Compound & Space group & Theory & Nearest neighbours (C–O) [Å] & Nearest neighbours (Ba–F) [Å] \\
\hline
Ba$_2$(CO$_3$)F$_2$ & Pbcn & r2SCAN & 1.29 & 2.62 \\